Computed values

HISS gives the SiO2/4H-SiC(1-100) interface with one nearby C atom replaced by Si (a-SiO2 side, 0.2 Å from interface 2, local coordination 1 O + 3 Si) (remark: one site in one model; shallow levels aren't counted; its depth differs with its charge) a stable charge with the Fermi level at the VBM of 4H-SiC of 2 e and a stable charge with the Fermi level at the CBM of 4H-SiC of 0.00 e.